- Mo2TaN3 in P-31m, (10-10)-oriented surface, thickness t = 12.9 Å: HSEsol theoretical energy gap 0.00 eV
- TaWSi4 in P4/mmm, (101) surface, 12.0 Å film: PBEsol surface energy σ 2.43 J m-2
- GdVO4 in I41/amd, (100) surface, 3.6 Å film: HSE06 E_vac − E_VBM 8.02 eV
- Ni7Zr2 in C2/m, (001)-oriented surface, thickness t = 6.0 Å: PBEsol E_vac − E_F 4.99 eV
- AuCu3-type Sn3U, (111)-oriented surface, thickness t = 7.9 Å: PBEsol (remark: not the ground state; doubtful) net magnetization 0.23 μB per atom
- Bi2In2CuAg in F222: PBEsol (remark: without LO-TO splitting) highest optical phonon frequency at Γ 147 cm-1
- Mn3CrTe8 in R-3m, two-dimensional structure, 2-layer: PBEsol+DMFT largest screened d-shell local moment in the paramagnetic phase 3.243 μB, largest instantaneous d-shell moment m_inst 3.478 μB
- Sr2SnSb2 in P4/mbm, (100) surface, 12.3 Å film: HSEsol+SOC theoretical energy gap 0.00 eV
- FeHf2Si2 in C2/m, He(i)^{0}, supercell size: 30 atoms, reference: pure elements: r2SCAN formation energy E_f 3.03 eV
- double perovskite InOsCa2O6, V(O)^{0} (next to 1 Os), supercell size: 40 atoms, reference: pure elements: r²SCAN+rVV10 (remark: not the ground state) formation energy E_f 4.85 eV
- Al3IrTi2 in P6_3/mmc, Co(Ir), 1 in every 6 substituted: PBEsol+DMFT largest screened d-shell local moment in the paramagnetic phase 0.422 μB, largest instantaneous d-shell moment m_inst 1.669 μB
- TaVSi in P-62m: SevenNet-l3i5 (machine-learned potential) ΔH_f -0.56 eV per atom
- ScZrN2 in P4/mmm, (110) surface, 4.5 Å film: PBEsol electronic density of states near the Fermi level (within about 0.2 eV) 0.308 states/eV per atom
- AlIrTcTa in F-43m, (110)-oriented surface, thickness t = 6.5 Å: r2SCAN E_vac − E_F 4.70 eV
- Zr2ZnN in P63/mmc, neutral Zr vacancy, 32-atom cell: PBEsol electronic density of states near the Fermi level (within about 0.4 eV) 0.550 states/eV per atom
- NiCr2CN in Cmc2_1: SevenNet-0 (machine-learned potential) arithmetic mean of the Voigt and Reuss shear moduli 45.57 GPa, VRH-averaged elastic modulus E 128.2 GPa, highest Γ-point phonon frequency of the simulation cell 576.7 cm-1, Voigt-Reuss-Hill Poisson ratio ν_VRH 0.406, speed of sound (longitudinal, polycrystalline) 6.394 km/s, v_t (polycrystal) 2.541 km/s